* γ-brass Ag<sub>5</sub>Zn<sub>8</sub>: r2SCAN meta-GGA formation energy per atom -0.03 eV atom⁻¹; vs expt.: formation enthalpy = -59.8 kJ/mol (γ-brass, 298 K)
* orthorhombic TiNi<sub>6</sub>Zn(110) surface (Cmmm): r2SCAN meta-GGA surface energy γ 2.02 J/m²